Rb2CaPbBr6 in Fm-3m, on the lattice of Cs2CaPbBr6 by r2SCAN → hole effective mass (harmonic mean over directions) 1.176 mₑ